formula, symmetry, case, functional, mean atomic volume [Å³/atom]
Ba3GaN3, P63/m, -, DFT-r2SCAN, 23
trigonal Ag6 Cs2 Cu44 K1, "P3, No. 143", -, DFT-r2SCAN, 17
tetragonal Bi3 In5 O12, "I4₁cd, No. 110", spin polarisation off, r2SCANh, 15
tetragonal Na4 O5 U1, "I4/m, No. 87", -, DFT-r2SCAN, 13